Computed values

BaCu4Ga2 [I4/mcm]
functional: DFT (r2SCAN)
permittivity at 633 nm (ε1): -5.3
permittivity at 633 nm (ε2): 10